Calculated properties

| formula | symmetry | theory | remark | result |
|---|---|---|---|---|
| thulium oxyiodide | #129 | PBE | 4f moments left out | net magnetic moment μ 0.00 μB/atom |
| CsHg2Cl3 | P4/mmm | HSE06 | - | calculated Eg (direct) 2.23 eV; ρ_calc 4.77 g/cm³; ΔE vs. competing phases 89 meV per atom |